1. OH on the (110) surface of molybdenum precovered with 6.2 oxygen atoms per nm², slab area 1.12 × 10⁻¹⁴ cm² per cell: rev-vdW-DF2 shortest adsorbate-to-substrate O–Mo bond distance 2.12 Å, oxygen–hydrogen bond length in the adsorbate 0.98 Å
2. Hf(OMe)4 adsorbed on bare β-Mo2N(001), coverage 0.69 per nm², intact: rev-vdW-DF2 (remark: the surface is metastable, as it has a lower form) shortest O(adsorbate)-Mo(surface) bond length 2.16 Å